First-principles data

Compound  Space group  System  Functional  Result
C14H13NOS  P21  -  r2SCAN+rVV10  calculated bandgap 3.18 eV
CsK2Na3Cl6  C2/m  -  r2SCAN+rVV10  abs(C_Q) for K 2.16 MHz; maximum potassium nuclear quadrupole resonance (NQR) frequency 1.10 MHz
tetragonal CmSbSe  P4/nmm  121Sb Mössbauer spectrum  r2SCAN+rVV10  isomer shift (IS) at the Sb site relative to InSb -0.99 mm/s; quadrupole coupling eQV_zz at the Sb site 18.23 mm/s; principal component of the electric field gradient at the antimony site -41.6 ×10²¹ V/m²; η_Q(Sb) 0.00
pyrite-type PtBi2  -  -  r2SCAN+rVV10  plasma frequency ω_p 3.35 eV; rms electron group velocity at E_F 6.38 ×10⁵ m/s; interconnect figure of merit ρλ 29.9 ×10⁻¹⁶ Ω m²
tetragonal Sc4HfNi5  P4/mmm  -  r2SCAN meta-GGA  elastic constant C11 194 GPa; elastic constant C12 89.6 GPa; elastic constant C13 87.4 GPa; elastic constant C33 188 GPa; elastic constant C44 50.0 GPa; elastic constant C66 52.4 GPa
orthorhombic Ba3Bi4  Fdd2  -  HSE06 hybrid DFT  calculated direct gap E_g^dir 0.62 eV; calculated SOC-corrected band gap 0.15 eV; calculated smallest direct gap including spin–orbit coupling (SOC) 0.31 eV
tetragonal Rh2Pt3Cu  P4/mmm  -  r2SCAN meta-GGA  principal component of the electric field gradient at the rhodium site -1.42 ×10²¹ V/m²; η_Q(Rh) 0.00; principal component of the electric field gradient at the copper site -0.29 ×10²¹ V/m²; η_Q(Cu) 0.00; abs(C_Q) for Cu 1.54 MHz; maximum copper nuclear quadrupole resonance (NQR) frequency 0.772 MHz
hexagonal Mg3TcH7  P6_3/mmc  -  HSE06 hybrid DFT  calculated bandgap 3.80 eV
tetragonal La2YSnO  P4/mmm  -  r2SCAN meta-GGA  unscreened plasma energy of the conduction electrons 3.91 eV; unscreened plasma energy (minimum over polarisation directions) 3.79 eV; first (lowest) plasmon energy 12.90 eV; solar absorptance of an opaque sample 45 %; fraction of daylight transmitted by a 10-nm-thick film 35 %; hyperbolic bandwidth 0.00 eV
orthorhombic LaNiRh  Imma  -  r2SCAN meta-GGA  plasma frequency ω_p 3.38 eV; rms electron group velocity at E_F 3.40 ×10⁵ m/s; interconnect figure of merit ρλ 15.2 ×10⁻¹⁶ Ω m²; lowest free-carrier plasma energy 2.97 eV; maximum Drude plasma frequency 3.72 eV; ρλ product along the best axis 13.0 ×10⁻¹⁶ Ω m²
tetragonal BaScCo4P4  P4/mmm  -  r2SCAN meta-GGA  mean-field critical temperature 251 K; Curie-Weiss temperature θ_CW 250 K
tetragonal LiBiPt2O4  P4/nmm  -  r2SCAN shifted to the HSE06 gap with spin–orbit coupling  long-wavelength index of refraction 3.02; ε_inf 9.11; refractive index at 589 nm 3.89; long-wavelength Δn 0.137; Δn(589 nm) 0.489; threshold energy for direct absorption of 1 per micrometer 1.88 eV